1. MgAl2SnO6 (P-3m1, trigonal): r2SCAN+rVV10 orientationally averaged effective hole mass (harmonic average) 1.316 m_e
2. ordered CaSe0.25Te0.75 (R3m, rhombohedral): TASK (remark: doubtful) orientationally averaged effective hole mass (harmonic average) 2.152 m_e
3. Cd2Mg3ZnTe6 (P1, triclinic): DFT (PBEsol) orientationally averaged effective hole mass (harmonic average) 0.280 m_e, shear modulus (VRH average) 13.78 GPa, E_Hill 37.06 GPa, maximum zone-centre vibrational frequency of the computational cell 259.7 1/cm, ΔE_mix vs. Cc CdZn2Te3 and Cc CdMg2Te3 4.946 meV atom⁻¹, polycrystalline Poisson's ratio ν (Hill average) 0.344
4. CsPS2 (R-3m, rhombohedral): TASK orientationally averaged effective hole mass (harmonic average) 0.614 m_e